RPBE run on a single Ru adatom on Cu(111) with Mo in a quarter of its top layer (remark: not checked against measurements; the adatom is metastable, as it's lower once it enters or rearranges the surface; it may sink or react before it hops; the added element's arrangement is assumed) finished: minimum activation energy for surface diffusion by hopping = 0.894 eV, surface exchange barrier = 0.663 eV